First-principles data

We ran WC on an isolated sheet of MoSeS (remark: doubtful: it includes the strain energy of another functional's geometry) and found that its mixing energy relative to isostructural MoS2 and MoSe2 sheets is -2.478 meV atom⁻¹.